With optB88-vdW//rev-vdW-DF2, we obtain for the elementary step SiICH₃* + * → CH₃* + SiI* on tetragonal WSi₂(112) with Si termination (remark: not checked against measurements) a reaction energy E_rxn, non-interacting separate adsorbates of -0.17 eV.
Calculations on the aqueous conversion of [MoO2(H3SiO4)(OH)(H2O)2] (distorted octahedral, singlet, ligand bound by 1 O, protonated at O ×3) to [MoO2(H3SiO4)(OH)] (tetrahedral, singlet, ligand bound by 1 O, protonated at O ×3) (balanced by liquid water; ligand, in any protonation state: silicate) with PBE0-D3(BJ)/SMD//B3LYP-D4 with no outer waters (remark: not checked against measurements) yield a Gibbs energy change under standard-state conditions at 25 °C of -17.7 kJ/mol.
Calculations on a Ga atom (bonded to 4 O; 2.38 Å from the defect) at an O vacancy holding two H (charge +2; as one H on metal and a hydroxyl; the missing O was bonded to 1 Ga and 2 Zn; nearest metals Ga at 2.1 Å, Zn at 2.2 Å, Zn at 2.5 Å, Zn at 3.3 Å and Ga at 3.9 Å) in amorphous InGaZnO4 of low density (5.53 g/cm³) with r²SCAN (remark: not checked against measurements; a learned potential made the glass; without the cell's charged background, about 0.2 eV higher per unit of positive charge; with the core hole its sign may differ) yield a Ga 1s binding energy shift in the initial-state approximation, relative to the Ga mean in the pristine film of 0.56 eV and an initial-state Ga 1s core-level binding energy shift relative to the same atom in the defect-free structure of 0.61 eV.
Calculations on one Zn atom on free-standing pristine monolayer 1H-MoSe2 (where it lands) with r2SCAN+rVV10 (remark: this method missed its lab check) yield a distance from the sheet's mid-plane of 4.37 Å.
With RPBE//r2SCAN+rVV10, we obtain for the etch step (*N)SiF3 + HF(g) + HF(g) → *NH + HF(g) + SiF4(g) (HF breaking the last Si-N back bond, with a second HF as the proton's relay; once the site has reacted with 2 HF) on amorphous Si₃N₄ with 4.3 × 10¹⁴ F/cm² and 4.3 × 10¹⁴ NH/cm² (Si site with initial Si-F bond lengths of 1.57, 1.57 and 1.58 Å and Si-N of 1.68 Å, cleavage of the 1.68 Å bond, 1.16 nm² surface cell) (remark: r2SCAN+rVV10 missed its lab check on barriers; a higher saddle may lie on the way; its edge-sharing tetrahedra may be unusually reactive; one patch of a glass that a learned potential made; one site of one small amorphous model; the reference surface relaxed to a lower form; the surface is metastable, as it has a lower form) a ΔE‡ measured from the separated reactants of 0.85 eV and an E(TS) − E(adsorbed products) of 1.56 eV.
Calculations on a surface Hf atom (bonded to 6 O, and to Cl of the adsorbate; 1.6 Å below the adsorbate-free surface's top heavy atom; one of 2 alike) beside intact adsorbed TaCl5 on hydroxylated monoclinic HfO₂ (1̄11) facet with 2.3 terminal OH and 2.3 μ-OH groups per nm² (areal coverage of 0.76 per square nanometer) with PBEsol ΔSCF on r2SCAN+rVV10 geometries (remark: its lab check passed, but had no case like this; its calibration, in a metal, may not carry over; a bond of the surface opens; less sure for a transition metal in a compound) yield a BE(Hf 4f7/2) relative to E_vac of the surface prior to adsorption (single-line experimental calibration) of 21.15 eV.
Calculations on a T-phase (P4mm) BaTiO₃ (001) layer between two grounded Cr (001) contacts (16 cation planes thick, ending in TiO2 below and BaO above, bcc Cr strained to fit the film, single domain, polarized away from the top interface) with LDA on r2SCAN+rVV10 geometries (remark: the same calculation in HSE06 missed its lab check; an interface reacted; carriers spilled into the film in r2SCAN+rVV10, so barriers and fields reflect a pinned band edge, not the interface) yield an electron Schottky barrier height with polarization pointing away from the interface of -0.47 eV, an electron injection barrier at the electrode to which the polarization points of -0.02 eV, a Φ_p (P pointing away from the interface) of 2.26 eV and a hole barrier height for polarization directed toward the interface of 1.81 eV.
With r2SCAN+rVV10, we obtain for a shorted capacitor of wurtzite AlN (0001) between Pt(111) electrodes (6 cation planes thick, fcc Pt strained to fit the film, abrupt single-domain model, planes counted from the interface that the polarization points away from) (remark: not checked against measurements; an electrode reconstructed) an average Bader charge of the cations in cation plane 1 of 2.40 e, an average Bader charge of the cations in cation plane 2 of 2.40 e, an average Bader charge of the cations in cation plane 3 of 2.40 e, an average Bader charge of the cations in cation plane 4 of 2.40 e, an average Bader charge of the cations in cation plane 5 of 2.40 e and an average Bader charge of the cations in cation plane 6 of 2.36 e.
Calculations on a nearest-neighbor Be(Ga)–S(O) pair in β-gallium oxide [C2/m, monoclinic] (charge +3, at a 6-fold site of Ga and a 4-fold site of O, C1 but nearly Cs symmetry, atom: the defect's Be, with 3 O and 1 S as neighbours) with r²SCAN (remark: the structure may be metastable in r2SCAN) yield an Einstein frequency along the stiffest axis (all other atoms fixed) of 733 cm^-1, a single-atom vibrational frequency along the axis of intermediate stiffness with all other atoms frozen of 651 cm^-1 and an Einstein wavenumber along the softest principal axis (all other atoms fixed) of 528 cm^-1.
With PBEsol ΔSCF on HSE06 geometries, we obtain for a Hf atom (bonded to 6 O at 2.00 to 2.32 Å; 0.0 Å from the defect's centre; 2.0 Å into the amorphous HfO2 from the interface) at a regular Hf atom (as a self-trapping site) (charge -2; 2.0 Å into the amorphous HfO2 from the interface) in a stack of amorphous HfO₂ on an amorphous SiO₂ substrate (remark: atoms' shifts narrowly missed their lab check; one small model of the interface; includes a wider rearrangement of the stack; the frozen core made Hf's shifts 21% too large in test molecules) a Hf 4f core-level shift relative to the same atom in the defect-free structure of -1.72 eV, a Hf 4f binding-energy shift excluding final-state screening, vs. the same atom with no defect of -0.99 eV and a contribution of final-state screening to the hafnium 4f XPS shift compared with the same atom without the defect of -0.73 eV.
Calculations on Si_Ga with added H near the a-SiO₂/a-InGaZnO₄ interface (in the amorphous InGaZnO₄, 2.5 Å away from interface 1) with r²SCAN (remark: one site in one model; not checked against measurements) yield a binding energy of H relative to a free H atom (positive if bound), Fermi level at the VBM of amorphous InGaZnO₄ of 4.28 eV, a binding energy E_b referenced to an isolated H atom, positive for a bound state, for the Fermi level at the middle of the amorphous InGaZnO₄ band gap of 3.53 eV and a detachment energy of hydrogen as a free atom when the Fermi level lies at the conduction band edge of amorphous InGaZnO₄ of 2.77 eV.
Calculations on the polar Pca2₁ phase of Hf₀.₅Zr₀.₅O₂ with 6.25 cat.% Lu and 6.25 cat.% Ta (all stresses relaxed to zero, one SQS model Hf₁₄Zr₁₄Lu₂Ta₂O₆₄, homogeneous (not domain-wall) switching with polar and spacer layers swapped) with r2SCAN+rVV10 (remark: another path to the same state is lower) yield a volume per cation at the transition state of 35.79 Å^3 and a calculated E_g (at the transition state) of 4.59 eV.
Calculations on the point defect As(O) in sapphire (alumina) (most stable configuration of each charge state) with DD-r2SCAN (remark: not checked against measurements) yield an Ω_rel at q = 0 of 19.3 Å^3.
Calculations on the gas-phase reaction RuCpCl(CO)2 → RuCpCl(CO) + CO with a collision-limit estimate on ωB97M(2)//PBE0-D3(BJ) (remark: not checked against measurements) yield a maximum possible log10 k∞ at 200 °C, k∞ in s⁻¹ of 1.1, a maximum possible log10 k∞ at 300 °C, k∞ in s⁻¹ of 4.1 and a maximum possible log10 k∞ at 400 °C, k∞ in s⁻¹ of 6.1.
With scalar-relativistic r2SCAN, we obtain for an isolated pair of neutral Mg and Fe atoms (lowest electronic state found) a ΔE from the lowest to the next-lowest electronic configuration found at R = 1.8 Å of 0.51 eV, a ΔE from the lowest to the next-lowest electronic configuration found at R = 2 Å of 0.34 eV, a ΔE from the lowest to the next-lowest electronic configuration found at R = 2.2 Å of 0.21 eV and a ΔE from the lowest to the next-lowest electronic configuration found at R = 2.4 Å of 0.11 eV.
Calculations on an asymmetric tilt grain boundary in fcc Cu with tilt axis [110], θ = 45.0° and GB planes (2̄ 2 7)/(5̄ 5 3) with PBEsol (remark: not checked against measurements; a lower structure may exist; may depend on the cell's size) yield a grain boundary energy of 0.8 J/m2.